At the r²SCAN level, the (Lu$_{\mathrm{Hf}}$ + Zr$_{\mathrm{Hf}}$) complex in monoclinic hafnia (net charge -1 e) (remark: such values missed their lab check, which had only other elements) shows an initial-state Hf 4f core-level shift ΔE$_B$ with respect to the perfect crystal for the atom at 2.7 Å from the defect centre of -0.26 eV and an initial-state Hf 4f core-level shift ΔE$_B$ with respect to the perfect crystal for the atom at 3.1 Å from the defect centre of -0.29 eV.